DFT results

crystal  space group  case  method  remark  result  experiment
tetragonal AlKSe$_{2}$  I4/mcm  -  HLE17  -  onset of strong absorption (10 per μm) 4.453 eV; reflectance at 589 nm 13.39 %; refractive index at 589 nm 2.154; extinction coefficient at 589 nm 0.000; refractive index at 193 nm 2.563; extinction coefficient at 193 nm 1.668  -
trigonal SrSbAsO$_{6}$  P$\bar{3}$1m  -  r²SCAN  -  onset of strong absorption (10 per μm) 4.406 eV; reflectance at 589 nm 9.314 %; refractive index at 589 nm 1.879; extinction coefficient at 589 nm 0.000; refractive index at 193 nm 1.898; extinction coefficient at 193 nm 0.353  -
trigonal HfZr$_{2}$S$_{2}$Se$_{4}$  P3m1  +0.75% equibiaxial strain in (0001)  rev-vdW-DF2  -  onset of strong absorption (10 per μm) 1.312 eV; reflectance at 589 nm 44.06 %; refractive index at 589 nm 3.329; extinction coefficient at 589 nm 2.250; refractive index at 193 nm 1.685; extinction coefficient at 193 nm 1.807  -
LuAlTa2O8  P2  -  PBE0  -  onset of strong absorption (10 per μm) 6.631 eV; reflectance at 589 nm 12.25 %; refractive index at 589 nm 2.077; extinction coefficient at 589 nm 0.000; refractive index at 193 nm 2.787; extinction coefficient at 193 nm 0.033  -
monoclinic MoMgPb$_{2}$O$_{6}$  C2/m  -  GGA-PBEsol  -  onset of strong absorption (10 per μm) 2.207 eV; reflectance at 589 nm 32.83 %; refractive index at 589 nm 3.665; refractive index at 193 nm 2.112; extinction coefficient at 193 nm 1.589  -
cubic Sn$_{3}$P$_{4}$  P$\bar{4}$3m  +1.6% equibiaxial strain in (111)  AM05  -  onset of strong absorption (10 per μm) 1.443 eV; reflectance at 589 nm 41.86 %; refractive index at 589 nm 4.210; extinction coefficient at 589 nm 1.349; refractive index at 193 nm 1.082; extinction coefficient at 193 nm 2.312  -
cubic ScB$_{3}$N$_{4}$  P$\bar{4}$3m  P$\bar{4}$2m ordered phase  GGA-PBEsol  -  onset of strong absorption (10 per μm) 3.558 eV; reflectance at 589 nm 21.25 %; refractive index at 589 nm 2.711; extinction coefficient at 589 nm 0.000; refractive index at 193 nm 2.563  -
SiC  P3m1  -  mBJ  -  onset of strong absorption (10 per μm) 5.570 eV; reflectance at 589 nm 18.64 %; refractive index at 589 nm 2.520; extinction coefficient at 589 nm 0.000; refractive index at 193 nm 3.816; extinction coefficient at 193 nm 0.721  SiC (moissanite, P63mc): refractive index 2.69 (single crystal)
RuO4  C2/c  at 1.5 GPa  rev-vdW-DF2  -  onset of strong absorption (10 per μm) 2.466 eV; reflectance at 589 nm 28.83 %; refractive index at 589 nm 3.319; extinction coefficient at 589 nm 0.003; refractive index at 193 nm 1.806; extinction coefficient at 193 nm 0.977  -
InO  P41212  -  r²SCAN  -  onset of strong absorption (10 per μm) 3.085 eV; reflectance at 589 nm 14.76 %; refractive index at 589 nm 2.248; extinction coefficient at 589 nm 0.000; refractive index at 193 nm 1.603; extinction coefficient at 193 nm 1.193  -
tetragonal VTaP$_{2}$O$_{10}$  P4mm  -  HSE  -  onset of strong absorption (10 per μm) 3.673 eV; reflectance at 589 nm 10.43 %; refractive index at 589 nm 1.954; extinction coefficient at 589 nm 0.000; refractive index at 193 nm 2.002; extinction coefficient at 193 nm 0.340  -
tetragonal Sn$_{2}$PbSrO$_{6}$  I$\bar{4}$2m  -1.5% equibiaxial strain in (100)  r2SCANh  -  onset of strong absorption (10 per μm) 5.028 eV; reflectance at 589 nm 12.71 %; refractive index at 589 nm 2.108; extinction coefficient at 589 nm 0.000; refractive index at 193 nm 2.602; extinction coefficient at 193 nm 0.949  -
cubic IrCo$_{3}$Ti$_{4}$P$_{4}$  P$\bar{4}$3m  lattice parameters set to Ti$_{4}$Co$_{3}$IrAs$_{4}$ values  r²SCAN  -  onset of strong absorption (10 per μm) 2.045 eV; reflectance at 589 nm 53.98 %; refractive index at 589 nm 6.451; refractive index at 193 nm 1.826; extinction coefficient at 193 nm 2.351  -
orthorhombic HfSi$_{3}$C$_{4}$  Amm2  Pm ordered phase  GGA-PBEsol  -  onset of strong absorption (10 per μm) 2.550 eV; reflectance at 589 nm 32.92 %; refractive index at 589 nm 3.681; extinction coefficient at 589 nm 0.198; refractive index at 193 nm 2.441; extinction coefficient at 193 nm 2.318  -
Ca2Si3O8  C2/m  -1% biaxial strain in the (001) plane  B3PW91  -  onset of strong absorption (10 per μm) 8.191 eV; reflectance at 589 nm 6.712 %; refractive index at 589 nm 1.699; extinction coefficient at 589 nm 0.000; refractive index at 193 nm 1.852; extinction coefficient at 193 nm 0.000  -
triclinic GaAlCs$_{2}$C$_{4}$O$_{12}$  P$\bar{1}$  +2% strain applied along the [100] axis  mBJ  -  onset of strong absorption (10 per μm) 7.304 eV; reflectance at 589 nm 4.684 %; refractive index at 589 nm 1.552; extinction coefficient at 589 nm 0.000; refractive index at 193 nm 1.749; extinction coefficient at 193 nm 0.003  -
tetragonal AlGa$_{4}$CuTe$_{8}$  P$\bar{4}$2m  uniaxial [001] strain of +3%, laterally clamped  HSE  -  onset of strong absorption (10 per μm) 2.482 eV; reflectance at 589 nm 27.62 %; refractive index at 589 nm 3.189; extinction coefficient at 589 nm 0.275; refractive index at 193 nm 1.804; extinction coefficient at 193 nm 2.388  -
hexagonal lanthanum(III) fluoride  P6$_{3}$/mmc  uniaxial [0001] strain of +2%, laterally clamped  GW (G0W0 from PBEsol)  -  onset of strong absorption (10 per μm) 11.14 eV; reflectance at 589 nm 4.919 %; refractive index at 589 nm 1.570; extinction coefficient at 589 nm 0.000; refractive index at 193 nm 1.643; extinction coefficient at 193 nm 0.000  unstrained LaF3 (P-3c1): refractive index 1.592 (single crystal, at 1064 nm, 300 K)
tetragonal ZnPdCs$_{2}$Br$_{6}$  I4/mmm  -  HSE  -  onset of strong absorption (10 per μm) 2.995 eV; reflectance at 589 nm 11.87 %; refractive index at 589 nm 2.051; extinction coefficient at 589 nm 0.000; refractive index at 193 nm 1.970; extinction coefficient at 193 nm 0.184  -
monoclinic GaAgSeSO$_{8}$  C2/m  C2/m site ordering, fraction of unlike pairs = 0%  GGA-PBEsol  -  onset of strong absorption (10 per μm) 4.045 eV; reflectance at 589 nm 12.01 %; refractive index at 589 nm 2.055; extinction coefficient at 589 nm 0.092; refractive index at 193 nm 2.008; extinction coefficient at 193 nm 0.475  -
monoclinic arsenious sulfide  P2$_{1}$/m  -  r2SCAN+D4  doubtful  onset of strong absorption (10 per μm) 1.303 eV; refractive index at 589 nm 4.101; extinction coefficient at 589 nm 2.483  As2S3 (amorphous): refractive index 2.41 (at 5300 nm)
orthorhombic MgAsP  C222  sheared by +0.75% between the [001] and [010] axes  AK13  -  onset of strong absorption (10 per μm) 2.885 eV; reflectance at 589 nm 25.88 %; refractive index at 589 nm 3.071; extinction coefficient at 589 nm 0.007; refractive index at 193 nm 1.972; extinction coefficient at 193 nm 2.195  -
rock-salt burnt lime  Fm$\bar{3}$m  -  HSE  -  onset of strong absorption (10 per μm) 5.812 eV; reflectance at 589 nm 8.688 %; refractive index at 589 nm 1.836; extinction coefficient at 589 nm 0.000; refractive index at 193 nm 2.253; extinction coefficient at 193 nm 0.319  refractive index 1.838 (free lime in clinker)
monoclinic Al$_{3}$Ga$_{2}$P$_{5}$  Cm  +1.5% strain applied along the [100] axis  r2SCAN0  -  onset of strong absorption (10 per μm) 4.617 eV; reflectance at 589 nm 21.86 %; refractive index at 589 nm 2.756; extinction coefficient at 589 nm 0.000; refractive index at 193 nm 3.306; extinction coefficient at 193 nm 3.523  -